crystal	system	method	remark	log10 of the reaction probability per collision from the gas (300 °C, if the layer doesn't block it)
reaction Rh(C2H4)2(Cp)* → Rh(C2H4)(Cp)* + C2H4* on Rh(111) precovered with 1.9 (Cp) per nm²	supercell area of 1.57 nm²	harmonic transition-state theory on RPBE//rev-vdW-DF2	any barrier to entering the layer is left out; only an estimate, as no saddle converged; may be too fast, as any rise to the separated fragments isn't counted	-19.0
MoCl4* dissociation to MoCl3* + Cl* on Cl/Mo(110) with an initial coverage of 8.0 Cl atoms/nm²	supercell area of 1.12 nm²	harmonic transition-state theory on RPBE//rev-vdW-DF2	the barrier may be far too high, as the path may not begin at the reactant's lowest pose; any barrier to entering the layer is left out; may be too fast, as any rise to the separated fragments isn't counted	-31.2
reaction Ru(PhEt)(chd)* → Ru(chd)* + PhEt* on Ru(0001) precovered with 1.3 PhEt per nm²	1.59 nm² cell, PhEt: ethylbenzene, chd: 1,3-cyclohexadiene	harmonic transition-state theory on rev-vdW-DF2	this method missed its lab check on clean surfaces' barriers; any barrier to entering the layer is left out; the saddle is mainly another motion than the bond's breaking; may be too fast, as any rise to the separated fragments isn't counted	-2.2